With r2SCAN meta-GGA, we obtain for Ti₆CrFe₅N₂ (space group P4mm, #99) a bulk modulus of 148 GPa.
Calculations on Zn₂Ni₂O₅ (space group Cm, #8) with r²SCAN+U (remark: the magnetic order is undecided) yield a net magnetic moment of 0.2 μB per atom.
With r²SCAN+U+rVV10, we obtain for CoCl₂ (space group I-42d, #122) a density of 2.97 g/cm³. When CoCl2 (R-3m) is measured, the density is 3.37 g/cm³ (298 K).
With r²SCAN+rVV10, we obtain for HfRu2Te6 (space group Pmn21) a density of 8.36 g/cm³, an energy above competing phases of 40 meV/atom, a cohesive energy of 4.46 eV/atom and a states at Fermi level of 0.12 per eV per atom.
Calculations on Be₂ZnP₂ (space group P-4m2, #115) with HSE06 hybrid DFT yield a theoretical least direct gap of 2.01 eV.
With r²SCAN+U, we obtain for Ti₂VO₆ (space group P2₁, #4) (remark: the magnetic order is undecided) a net magnetic moment of 0.1 μB per atom.
Calculations on PaMn2Ga2 (space group I4/mmm) with r2SCAN meta-GGA yield a volume of 18 Å³ per atom.
With HSE06 hybrid DFT, we obtain for CsMn₂TeF₃ (space group I-4m2, #119) a theoretical least direct gap of 3.81 eV.
Calculations on YMnAsTe (space group Pmmn, #59) with HSE06 hybrid DFT yield a theoretical least direct gap of 0.75 eV and a theoretical band gap with spin-orbit coupling of 0.62 eV.
With r2SCAN meta-GGA, we obtain for Cr₂ZnGe (space group Pmmn, #59) a density of 6.88 g/cm³, an energy above competing phases of 28 meV/atom, a cohesive energy of 3.10 eV/atom and a states at Fermi level of 0.28 per eV per atom.
With r2SCAN meta-GGA, we obtain for Li₆Ni₂CuN₃ (space group P-3m1, #164) a formation energy of -0.4 eV per atom.
Calculations on Y₃Ni₆N (space group C2/m, #12) with r2SCAN meta-GGA yield a density of 7.06 g/cm³, an energy above competing phases of 85 meV/atom, a cohesive energy of 5.09 eV/atom and a states at Fermi level of 0.61 per eV per atom.
Calculations on NiTi5P2S4 (space group Pmma) with r2SCAN meta-GGA yield a formation energy of -1.4 eV per atom.
Calculations on BeNiHfS₄ (space group P3m1, #156) with r²SCAN+rVV10 yield a largest atomic moment of 1.22 μB, a magnetisation of 0.01 T and a size of the spin polarisation at Fermi level of 30 %.
With r2SCAN meta-GGA, we obtain for NiPd₅ (space group P-6m2, #187) a density of 11.32 g/cm³, an energy above competing phases of 43 meV/atom, a cohesive energy of 4.16 eV/atom and a states at Fermi level of 1.06 per eV per atom.
Calculations on a BaB₂O₄(10-14) slab (space group R3c, #161) with r2SCAN meta-GGA yield a surface energy of 0.5 J/m².
With r2SCAN meta-GGA, we obtain for Cs₂AgSb (space group Cmcm, #63) a shear modulus of 5 GPa and a Young's modulus of 14 GPa.
Calculations on CoAlB (space group Pmmm, #47) with r2SCAN meta-GGA yield a net magnetic moment of 0.2 μB per atom.
With r2SCAN meta-GGA, we obtain for NaNi₄O₈ (space group C2/m, #12) a formation energy of -1.1 eV per atom.
With r²SCAN+rVV10, we obtain for TiTeF8 (space group P212121) a volume of 14 Å³ per atom.
With r²SCAN+U, we obtain for LuCuO3 (space group Pna21) a volume of 12 Å³ per atom.
Calculations on fcc Ga with r2SCAN meta-GGA yield a net magnetic moment of 0.0 μB per atom.
Calculations on Be₃CrMo₂N₆ (space group Cm, #8) with r2SCAN meta-GGA yield a density of 5.84 g/cm³, an energy above competing phases of 73 meV/atom and a cohesive energy of 5.42 eV/atom.
Calculations on (H₃O)Fe₂O(AsF₅)(AsF₆)₃F₂ (space group C2/m, #12) with r²SCAN+U+rVV10 yield a volume of 13 Å³ per atom.
Calculations on Hf₂SiAs₃ (space group P-4m2, #115) with r2SCAN meta-GGA yield a bulk modulus of 124 GPa.
Calculations on FePdGa₃ (space group P3m1, #156) with r2SCAN meta-GGA yield a largest atomic moment of 2.37 μB, a magnetisation of 0.00 T, a size of the spin polarisation at Fermi level of 0.00 % and a lead of parallel spins over the best other order of -16 meV per magnetic atom.
With r2SCAN meta-GGA, we obtain for a Mn₂VO₅(100) slab (space group C2/c, #15) a surface energy of 0.7 J/m².
With r²SCAN+rVV10, we obtain for YCr₂As₃ (space group I4/mmm, #139) (remark: the magnetic order is undecided) a largest atomic moment of 3.07 μB, a magnetisation of 0.49 T, a size of the spin polarisation at Fermi level of 34 % and a lead of parallel spins over the best other order of 4 meV per magnetic atom.
With r2SCAN meta-GGA, we obtain for CaFe₂O₄ (space group R-3m, #166) a volume of 12 Å³ per atom.
Calculations on Au₂UTe₆ (space group C2/m, #12) with r²SCAN+rVV10 yield a density of 8.52 g/cm³, an energy above competing phases of 76 meV/atom, a cohesive energy of 3.51 eV/atom and a states at Fermi level of 0.25 per eV per atom.
With r²SCAN+rVV10, we obtain for Y2RuO5 (space group P21/c) a largest atomic moment of 1.15 μB, a magnetisation of 0.00 T and a lead of parallel spins over the best other order of -8 meV per magnetic atom.
With r2SCAN meta-GGA, we obtain for a Nb₁₀V₁₄GaSn₇H₂(011) slab (space group Pmmm, #47) a surface energy of 1.9 J/m².